Calculated properties

Cu₃(PO₄)₂ (space group P-1) by r2SCAN+U -> shear modulus G 52 GPa, modulus of elasticity 131 GPa
sodium titanium oxide (NaTi₂O₄) (space group Pnma) by r²SCAN -> shear modulus G 88 GPa, modulus of elasticity 222 GPa
Ca3NiMnO6 (space group R-3c) by r²SCAN -> shear modulus G 80 GPa, modulus of elasticity 200 GPa
CdI2-type HfTe₂ by r2SCAN+D4 -> shear modulus G 19 GPa, modulus of elasticity 44 GPa